Calculated properties

Calculations on a 3-atom Sn cluster on monolayer WS2 (lowest heaped or upright form) with r2SCAN+rVV10 yield a shortest Sn-Sn bond length in the cluster of 2.71 Å, a shortest bond length to surface S of 2.85 Å, a total Bader charge of the cluster of 0.30 e, a net Hirshfeld spin moment of the cluster of 0.0 Bohr magnetons and a cluster adhesion energy referenced to the unrelaxed gas-phase cluster in its supported shape (positive means bound) of 0.81 eV.
Calculations on a 4-atom Sn cluster on bare C54-TiSi2(001) (lowest flat-lying form) with r2SCAN+rVV10 (remark: the thin slab distorts; the surface is metastable, as it has a lower form) yield a shortest Sn-Sn bond length in the cluster of 2.97 Å, a shortest bond length to surface Si of 2.60 Å, a total Bader charge of the cluster of -0.31 e, a net Hirshfeld spin moment of the cluster of 0.0 Bohr magnetons and a cluster adhesion energy referenced to the unrelaxed gas-phase cluster in its supported shape (positive means bound) of 10.28 eV.
With r2SCAN+rVV10, we obtain for a 2-atom Sn cluster on β-Si₃N₄(10-10) with 4.5 NH₂ and 4.5 NH per nm² (most favorable stacked or standing-up configuration) (remark: may include a change of the surface itself) a shortest Sn-Sn bond length in the cluster of 2.87 Å, a shortest bond length to surface N of 2.37 Å, a total Bader charge of the cluster of -0.08 e, a net Hirshfeld spin moment of the cluster of 1.7 Bohr magnetons and a cluster adhesion energy referenced to the unrelaxed gas-phase cluster in its supported shape (positive means bound) of 1.08 eV.
With DFT-PBEsol, we obtain for a 2-atom Sn cluster on bare RuAl(110) (lowest flat-lying form) a shortest Sn-Sn bond length in the cluster of 3.20 Å, a shortest bond length to surface Ru of 2.59 Å, a total Bader charge of the cluster of 0.54 e, a net Hirshfeld spin moment of the cluster of 0.0 Bohr magnetons and a cluster adhesion energy referenced to the unrelaxed gas-phase cluster in its supported shape (positive means bound) of 7.01 eV.
Calculations on Sn_2 on clean Ge(100)-p(2×2) with buckled dimers (energetically preferred flat adsorption geometry) with r2SCAN+rVV10 yield a shortest Sn-Sn bond length in the cluster of 3.02 Å, a shortest bond length to surface Ge of 2.71 Å, a total Bader charge of the cluster of 0.51 e, a net Hirshfeld spin moment of the cluster of 0.0 Bohr magnetons and a cluster adhesion energy referenced to the unrelaxed gas-phase cluster in its supported shape (positive means bound) of 4.72 eV.